Computed values

| Formula | Space group | Functional | Formation energy [eV per atom] |
|---|---|---|---|
| K₆OSe₂ | P-3m1, no. 164 | PBEsol | -1.1 |